First-principles data

| Compound | Symmetry | Method | Result |
|---|---|---|---|
| Lu4Pt7Al6 | Im-3m | DFT-PBE | magnetic moment 0.00 μ_B/atom |
| BaHfF6 | Fm-3m | DFT-HSE06 | calculated minimum direct energy gap 9.10 eV; crystal density 3.65 g cm⁻³ |